DFT results

| Crystal | Symmetry | Method | C33 [GPa] | C44 [GPa] |
|---|---|---|---|---|
| HfSSe | P3m1 | PBE+D3(BJ) | 44.46 | 12.89 |